Calculated properties

At the LAK ΔSCF on r2SCAN geometries level, an In atom (with a share of the trapped electrons; neighbours O at 2.07, 2.10 and 2.36 Å; nearest metal In at 2.93 Å; 1.79 Å from the defect) at an O vacancy holding one H (charge -1; as H on metal; the missing O was bonded to 2 In and 1 Zn; nearest metals In at 1.8 Å, In at 1.8 Å, Zn at 2.0 Å, Ga at 3.0 Å and Ga at 3.4 Å) in a-InGaZnO4 (cooling rate 3 K/ps) (remark: not checked against measurements; a learned potential made the glass; metals trap two of the electrons, and in HSE06 such forms are almost never as stable as charge +1; without the cell's charged background, about 0.2 eV higher per unit of positive charge) shows a core-level In 3d binding-energy shift (relative to its element's mean in the defect-free film) of -0.49 eV.